Calculated properties

Task: estimate the PBEsol ΔSCF on r2SCAN+rVV10 geometries result for a C atom (in C5HF6O2; bonded to O and 2 C, and to O of the surface) of reacted hexafluoroacetylacetone (enol) (split into C5HF6O2 (on Hf and O) and H (on O)) on clean monoclinic HfO2(001) surface (θ = 0.95 nm⁻²) (remark: not checked against measurements; the surface is metastable, as it has a lower form; other products may be lower).
Answer: C 1s binding energy shift relative to C bonded to O and 2 C in gas-phase Hhfac (heavy-atom neighbors at 1.23, 1.43 and 1.54 Å) -0.50 eV

Q: What does r2SCAN with half a core hole give for an O atom (of a hydroxyl; neighbours Ga at 1.98 Å (which has 5 O), In at 2.32 Å (5 O), In at 2.34 Å (5 O); H at 0.986 Å; 0.99 Å from the defect) at interstitial H (charge +1; as a hydroxyl; nearest metals Ga at 2.4 Å, In at 2.7 Å, In at 2.8 Å, Ga at 2.9 Å and Zn at 3.0 Å) in amorphous In-Ga-Zn oxide (In:Ga:Zn = 2:1:1) (remark: such values missed their lab check; a learned potential made the glass)?
A: The O K-edge absorption onset shift relative to the same atom without the defect is 1.71 eV and the E_centroid(with defect) − E_centroid(without defect) for the same atom's O K-edge absorption is 1.21 eV.

Q: What does GGA-PBEsol give for ZnS (P63mc) (wurtzite structure, in tension along [2-1-10], other stresses relaxed)?
A: The σ_true (tension, ε = 30%) is 11.1 GPa.

Task: estimate the RPBE on rescaled r2SCAN geometries result for Cu2Al3 (P-3m1) (remark: not checked against measurements).
Answer: bulk ballistic conductance per unit area along [1-210] at 300 K 0.608 ×10¹⁵ S/m²

Q: What does HSE give for a substitutional Ni impurity at the Zr site in monoclinic ZrO2 (charge -1, spin 1/2, about C1 symmetry, nucleus: Zr with 7 O at 2.05 to 2.30 Å, 3.8 Å from the atom with the most spin) (remark: hardly checked against measurements for such a metal; the isotropic part is numerically unsure by about 3 MHz; the isotropic part lacks core polarization)?
A: The isotropic component of the ⁹¹Zr hyperfine tensor is 5.62 MHz.

Q: What does binary-encounter-Bethe (BEB) theory on G0W0 levels//ωB97X-D3(BJ) give for gaseous Cu(OH)(iPr-amd) (name: (N,N'-diisopropylacetamidinato)(hydroxo)copper) (remark: not checked against measurements)?
A: The total electron-impact ionization cross section at the peak is 30.8 Å² and the electron energy at which the ionization cross section peaks is 86 eV.

Task: estimate the r2SCAN+rVV10 result for the reaction PHC(CH3)3* → PH2* + CH2C(CH3)2(g) (β-hydride elimination; the group's β H atom goes to the P atom that bore the alkyl) at the two atoms of one dimer (Si-PHC(CH3)3 and Si-H) on otherwise H-covered Si(001)-2×1 (2.36 nm² cell).
Answer: zero-point vibrational contribution to the energy of reaction to the separated products -0.18 eV

Task: estimate the r2SCAN on r2SCAN+rVV10 geometries result for a C atom (bonded to 3 H and O; one of 3 alike) of intact adsorbed Si(nPr)(OMe)3 on bare Mo(110) surface (θ = 0.65 nm⁻²) (remark: at best metastable, as a reacted form is lower).
Answer: Bader atomic charge q(C) in the electronic ground state 0.38 e, q_Bader(C) with the core hole (hole charge included) -0.68 e, adsorbate Bader electron gain in the core-hole state (overstates charge transfer) 0.54 and full span of initial-state C 1s XPS shifts within the set of like atoms (highest − lowest) 0.05 eV

Task: estimate the RPBE//rev-vdW-DF2 result for H2O* dissociation to OH* + H* on O/Ir(211) with 9.1 O atoms/nm² (surface cell area 1.09 nm²) (remark: the layer has a lower arrangement that the search missed; the search may have missed a lower arrangement of the layer).
Answer: Ea from the adsorbed reactant 1.44 eV, transition-state energy relative to the gas-phase reactant 1.14 eV and coverage-induced shift of the transition-state energy from its clean-surface value, both relative to the gas phase 0.78 eV

Q: What does HSE give for cation-deficient wurtzite Zn0.67Mg0.33O with 2.08% of cation sites vacant to compensate Si on 2.08% of cation sites (zero stress, one Zn30Mg16SiO48 special quasirandom structure (SQS)) (remark: this method missed its lab check)?
A: The calculated E_gap (counting any defect levels) is 2.70 eV.

Task: estimate the harmonic transition-state theory on RPBE//rev-vdW-DF2 result for CCHC* dissociation into CHC* and C* on Rh(111) with 6.0 preadsorbed N atoms per nm² (surface cell area 1.01 nm²) (remark: the layer has a lower arrangement that the search missed).
Answer: 200 °C forward rate constant, log10(k/s⁻¹) -2.5, 300 °C forward rate constant, log10(k/s⁻¹) 0.4, 400 °C forward rate constant, log10(k/s⁻¹) 2.4 and common logarithm of the rate constant of the back reaction in s⁻¹ per site, at 300 °C and unit coverages 5.9

Q: What does optB88-vdW on rev-vdW-DF2 geometries give for an ordered monolayer of the phosphonic acid C12H27O3P (R-PO(OH)2 → RPO3H* + ½ H2, R = dodecyl) on pristine (110) face of RuAl (3.99 molecules/nm², 1 per cell) (remark: not checked against measurements; r2SCAN+rVV10's magnetism here may be an artefact; noisy by about 0.05 eV)?
A: The φ (uncoated substrate) is 4.92 eV.

Task: estimate the HSE result for Mo on Si's site in 4H-SiC (P63mc) (4H polytype, charge -1, spin 3/2, on the quasi-cubic site of Si, about Cs symmetry, nucleus: Si with 4 C at 1.85 to 1.92 Å, 3.12 Å from the atom with the most spin) (remark: the isotropic part lacks core polarization).
Answer: ²⁹Si isotropic hyperfine coupling constant -16.1 MHz and ²⁹Si dipolar hyperfine coupling T (A∥ = a_iso + 2T) -0.74 MHz

Q: What does RPBE on r2SCAN geometries give for Mg in solid solution in Ru2Al3 (I4/mmm) (Δμi ≤ 0 and vacancy E_f ≥ 0 as the only bounds on the rich limits, no limits from other compounds) (remark: the same calculation in r2SCAN missed its lab check; this route is in doubt)?
A: The Ru-rich equilibrium activation enthalpy of diffusion via V_Ru, with its most stable site as the zero of energy is 6.65 eV, the Q (V_Al mechanism, equilibrium, Ru-rich, from the most stable site) is 2.63 eV, the Q (V_Ru mechanism, equilibrium, Al-rich, from the most stable site) is 3.25 eV and the Al-rich equilibrium activation enthalpy of diffusion via V_Al, with its most stable site as the zero of energy is 4.84 eV.

Task: estimate the rev-vdW-DF2 result for the C54-TiSi2(111) surface step SiCl4(a) → SiCl3(a) + Cl(a) (Si-terminated, 3.7 CH3CH(CH3)O/nm² preadsorbed) (surface cell area 1.36 nm²) (remark: the surface itself rearranges; the barrier may be too low, as DFT didn't follow the whole path).
Answer: r(Si···Cl) of the scissile bond in the transition structure 2.74 Å, rigid-slab imaginary frequency at the first-order saddle point, given as a positive number 106 cm-1, q_Bader(ads) at the TS -0.81 e and ZPVE correction to the forward barrier height -0.06 eV

Q: What does r2SCAN on r2SCAN+rVV10 geometries give for a C atom (bonded to 3 H and C; C-C 1.52 Å) of intact adsorbed ZnEt2 on Ru(0001), with a quarter layer of O in hcp hollows (2×2) (coverage 0.57 per nm²) (remark: at best metastable, as a reacted form is lower)?
A: The Bader atomic charge q(C) in the electronic ground state is -0.01 e, the q_Bader(C) with the core hole (hole charge included) is -1.08 e and the adsorbate Bader electron gain in the core-hole state (overstates charge transfer) is 0.38.

Task: estimate the r2SCAN-D4//ωB97X-D3(BJ) result for the gas-phase oxygen transfer Pt(acac)2 + N2O → PtO(acac)2 + N2 (acac: acetylacetonate) (remark: the same calculation in ωB97M-V missed its lab check on transition metals' reaction enthalpies).
Answer: ΔH of reaction at 298 K 70.1 kJ/mol

Q: What does r2SCAN ΔSCF on r2SCAN+rVV10 geometries give for a C atom (bonded to 2 H, N and C) of intact adsorbed HNEtMe on bare Cu(111) surface (θ = 1.14 nm⁻²) (remark: its lab check passed, but had no case like this; the hole is probably overscreened in this small cell)?
A: The BE(C 1s) relative to the Fermi edge with single-line experimental calibration is 285.95 eV.

Task: estimate the r²SCAN result for an O atom (bonded to 3 Ga; 3.02 Å from the defect) at interstitial H (charge -1; as a hydroxyl; nearest metals Zn at 2.7 Å, Ga at 2.7 Å, Ga at 2.9 Å, In at 2.9 Å and Ga at 3.2 Å) in a-In–Ga–Zn–O with cation ratio In:Ga:Zn = 1:3:2 (remark: such values missed their lab check; a learned potential made the glass; metals trap two of the electrons, and in HSE06 such forms are almost never as stable as charge +1).
Answer: ¹⁷O quadrupolar coupling constant C_Q 5.79 MHz and quadrupole asymmetry parameter η 0.34

Q: What does r2SCAN+rVV10 give for the band of the Si-O stretch of OH bonded to Si (mixed with the bend of OH bonded to Si; motion of the slab's own bonds; the highest in wavenumber of 3 such; one mode per cell) at the reacting site after the step O-HfBr3* + H → O-HfBr2* + HBr (earlier: HfBr4 binds at O-H and loses Br as HBr) on α-cristobalite SiO2(101) surface with 4.9 single silanol groups per nm² (cell area 1.6 nm²) (remark: the product may have lower forms)?
A: The ⟨d⟩ of the stretching bonds is 1.619 Å, the bond-projected interatomic force constant in Cartesian coordinates is 27.7 eV/Å² and the contrib. of named motion to band is 48 %.

Q: What does GGA-PBEsol give for the tetragonal polymorph of HfO2 (P42/nmc) with 3.12% of its cation sites taken by Sr and 6.25% by Nb (zero stress, one Hf29Nb2SrO64 special quasirandom structure (SQS)) (remark: the same calculation in r2SCAN+rVV10 missed its lab check; the tetragonal cell is distorted, and is tetragonal only on average)?
A: The energy relative to the polar orthorhombic Pca2_1 phase is 41.4 meV per formula unit.

Q: What does G0W0@ωB97X-D3(BJ)//ωB97X-D3(BJ) give for gaseous SbH(iPr)2 (name: hydridodiisopropylantimony) (remark: not checked against measurements)?
A: The ionisation energy of occupied level 8, counted from the highest, degenerate levels grouped is 15.0 eV, the ionisation energy of occupied level 9, counted from the highest, degenerate levels grouped is 15.6 eV, the ionisation energy of occupied level 10, counted from the highest, degenerate levels grouped is 17.0 eV, the ionisation energy of occupied level 11, counted from the highest, degenerate levels grouped is 19.0 eV, the ionisation energy of occupied level 12, counted from the highest, degenerate levels grouped is 19.5 eV and the ionisation energy of occupied level 13, counted from the highest, degenerate levels grouped is 22.3 eV.

Q: What does HSE give for the As-H pair (As_Ga–H_i) in GaAs (charge 0, spin 1/2, about C3v symmetry, nucleus: Ga with 4 As at 2.45 Å, 6.08 Å from the atom with the most spin, mean of 3 alike) (remark: this charge is never the stable one)?
A: The atomic spin population (Voronoi partitioning) is 0.004 electrons, the net s-electron spin within the atom's projector augmented-wave sphere is 0.001 electrons and the PAW-sphere p spin population of the atom is 0.003 electrons.

Q: What does HSE give for S on O's site next to S on O's site in wurtzite ZnO (P63mc) (charge +1, spin 1/2, about Cs symmetry, nucleus: O with 4 Zn at 1.93 to 1.99 Å, 3.36 Å from the atom with the most spin, mean of 4 alike) (remark: this charge is never the stable one)?
A: The isotropic ¹⁷O hyperfine constant A_iso is -1.02 MHz, the anisotropic ¹⁷O hyperfine coupling constant b (A∥ = a + 2b) is -2.07 MHz, the ¹⁷O quadrupole coupling constant is -0.65 MHz, the η is 0.54, the atomic spin population (Voronoi partitioning) is 0.010 electrons and the PAW-sphere p spin population of the atom is 0.010 electrons.

Q: What does a mean-field microkinetic model on RPBE//rev-vdW-DF2 (worse than guessing on published processes) give for Co thermal ALD on the Co(0001) surface with sequential Co(Me-amd)2, O2 and CH3OH pulses (doses: 10 Pa for 2 s then 100 Pa for 10 s then 100 Pa for 10 s, with 5 s purges, Me-amd: N,N'-dimethylacetamidinate) (remark: this model missed its lab check; the model has no sink for the precursor's carbon, so any that stays limits growth; saturation is unsure, as dense layers rebuild the surface; no growth of Co, with solid Co3O4 favoured; that may be false, as this functional puts deposition too far uphill)?
A: The net growth per cycle (GPC) of Co at 100 °C is 0.00 atoms/nm², the net growth per cycle (GPC) of Co at 200 °C is 0.00 atoms/nm², the net growth per cycle (GPC) of Co at 300 °C is 0.00 atoms/nm² and the net growth per cycle (GPC) of Co at 400 °C is 0.00 atoms/nm².

Task: estimate the r2SCAN molecular dynamics result for the recoil ejection of TiCl4 from the surface of initially bare TiN(100) surface with N replaced by 3 Cl (2.8 per nm²) (TiCl4 with its shared ligands kicked outward normal to the surface, its Ti bonded to 1 surface N atoms and its Cl atoms making 4 bonds to surface Ti, Ti 0.48 Å under the uppermost atom, 0.71 nm², 0 K) (remark: not checked against measurements).
Answer: estimated outward kinetic energy of the ejected TiCl4 after a recoil of 8.415 eV 0.36 eV and estimated outward kinetic energy of the ejected TiCl4 after a recoil of 10.71 eV 3.25 eV

Task: estimate the r2SCAN on r2SCAN+rVV10 geometries result for an N atom (in NH2; bonded to 2 H, and to Ti of the surface; accepting an H bond from O) of the adsorbed product of the step NH3 → NH2* + H* (NH3 dissociates at a bond to H) on bare (110) surface of rutile TiO2 (θ = 0.87 nm⁻²) (remark: the product may have lower forms).
Answer: Bader atomic charge q(N) in the electronic ground state -1.28 e, q_Bader(N) with the core hole (hole charge included) -1.23 e and adsorbate Bader electron gain in the core-hole state (overstates charge transfer) 0.42

Q: What does TASK give for a single oxygen vacancy near the interface between (100)-oriented orthorhombic Hf0.5Zr0.5O2 and the amorphous Al2O3 beneath it (depth 5.8 Å into o-Hf0.5Zr0.5O2 measured from interface 2, 2 Hf + 1 Zr coordination) (remark: one site in one model; the same calculation in HSE06 missed its lab check)?
A: The position of the +2/+1 level above the valence-band top of orthorhombic Hf0.5Zr0.5O2 is 3.31 eV and the position of the +1/0 level above the valence-band top of orthorhombic Hf0.5Zr0.5O2 is 3.76 eV.

Q: What does HSE06 on r2SCAN geometries give for an O atom (bonded to 2 In and 2 Ga; 4.00 Å from the defect) at interstitial H (charge +1; as a hydroxyl; nearest metals Ga at 2.4 Å, Ga at 2.5 Å, In at 2.5 Å, Ga at 2.6 Å and In at 2.8 Å) in amorphous oxide of In and Ga in the atomic ratio 1:2 (remark: such values missed their lab check; a learned potential made the glass)?
A: The ¹⁷O quadrupolar coupling constant C_Q is -2.65 MHz.

Task: estimate the ωB97X-D3(BJ) result for the protonolysis reaction TaF5(g) + CH3SH(g) → Ta(CH3S)F4(g) + HF(g).
Answer: R_Ta–F (reacting bond in reactant 1) 1.85 Å, Mayer bond order of the reacting Ta-F bond in the first reactant 1.07, net charge on the Ta atom in reactant 1 by Hirshfeld partitioning 1.04 e, bond distance d(H–S) (reactant 2, reacting bond) 1.34 Å and Mayer bond order of the second reactant's reacting hydrogen–sulfur bond 0.98

Task: estimate the DD-r2SCAN result for the C-C pair (C_Si–C_Si) in β-Si3N4 (total magnetization (μB): 1 for q = +1, 0 for q = 0, metastable minimum for q = 0) (remark: the pair isn't bound at some charges; such values missed their lab check).
Answer: photon energy of vertical emission on electron capture at charge +1, if radiative 3.80 eV, vertical photoionization energy for electron emission from charge state 0 5.96 eV, vertical emission energy for recombination of a valence band hole with the defect in charge state 0 1.00 eV and E_abs for hole photoemission to the valence band from q = +1 (vertical) 3.15 eV

Q: What does r2SCAN on r2SCAN+rVV10 geometries give for an F atom (in F5W; bonded to W; F-W 1.83 Å; one of 3 alike) of the adsorbed product of the step WF6 → WF5* + F* on bare, unpassivated (10-10) GaN (θ = 1.01 nm⁻²) (remark: the product may have lower forms; less sure, as electrons probably drifted into a level that the hole pulls down)?
A: The q_Bader(F) with the core hole (hole charge included) is 0.05 e and the adsorbate Bader electron gain in the core-hole state (overstates charge transfer) is 0.37.